DFT results

crystal & space group & functional & result \\
\hline
NbGa$_2$Al & #139 & r2SCAN with the coupling to phonons & γ (r2SCAN) 1.44 mJ/(mol K²) \\
Cs$_2$LiRhF$_6$ & #164 & r2SCAN+rVV10 & E$_f$ -2.7 eV atom⁻¹ \\
Sr$_4$Sb$_2$O & #107 & r²SCAN & computed bandgap energy 1.4 eV \\
Li5Hg3 & R-3m & r2SCAN+rVV10 & V/N 17 Å3/atom \\